DFT-r2SCAN predicts that In1 N5 Y4 in R3m, no. 160 has a ΔE_f of -1.5 eV atom⁻¹.
DFT-r2SCAN predicts that Ag4 Ba1 O3 in Ibam, no. 72 has a magnetic moment of 0.0 μB per atom.